compound; symmetry; case; method; result
rhombohedral Sc₂Pt₃Al; R-3m; neutral O interstitial, 24-atom supercell, referenced to the pure elements; r2SCAN meta-GGA; formation energy -3.11 eV
monoclinic ordered BaSn₀.₅Ge₀.₅O₃; P2₁; -; DFT (PBEsol); "hole mass (harmonic mean over directions) 3.924 m_e; energy of mixing from BaGeO3 and BaSnO3 in the P212121 structure 11.71 meV/atom"
cubic ScZrRuIr; F-43m; -; DFT (PBEsol); density of states within about 0.4 eV of the Fermi level 0.332 states/eV per atom
Hf4ZnGeC2; P-6m2; Ta substituting for Hf (site 2 of 2), 1 in 16; r2SCAN meta-GGA; density of states within about 0.4 eV of the Fermi level 0.356 states/eV per atom
orthorhombic Ti₆Ir₅; Cmmm; (010) face, film thickness 19.0 Å; r2SCAN meta-GGA; surface energy 1.99 J/m²
tetragonal Ca₄Pd₂N; I4/mmm; (100) face, film thickness 9.3 Å; HSE06 hybrid DFT; computed band gap 0.00 eV
tetragonal ordered Mg₀.₂₅Cd₀.₅Hg₀.₂₅Te; I-42m; Al on the Hg site, sublattice concentration 1/4; HSE06 hybrid DFT; "computed widest gap near the Fermi level 1.533 eV; computed gap between filled and empty levels 0.000 eV"
monoclinic ruthenium monophosphide (RuP); C2/m; -; DFT (PBEsol); "density of states within about 0.4 eV of the Fermi level 0.482 states/eV per atom; shear modulus (Hill average) 43.52 GPa; Young's modulus (Hill average) 122.7 GPa; Poisson's ratio (Hill average) 0.409; longitudinal speed of sound in a polycrystal 5.873 km/s; transverse speed of sound in a polycrystal 2.304 km/s"